Simulation summary

We ran PBEsol on Ba2Rh2Zn (R-3m) and found that its volume per atom is 32.2 Å3/atom.
We ran SG4 on Mo2S2SeTe (Cm, monoclinic) (remark: doubtful) and found that its effective mass of electrons is 0.63 m₀.